{"formula": "rhombohedral InAl3Sb4", "sg": "R3m, no. 160", "case": "on the lattice of InGa3Sb4", "xc": "DFT (LDA)", "remark": "without LO-TO splitting", "highest Γ-point phonon frequency [cm^-1]": 332}
{"formula": "monoclinic Cd2STe", "sg": "C2/m, no. 12", "xc": "DFT-PBEsol", "atomic volume [Å^3/atom]": 23}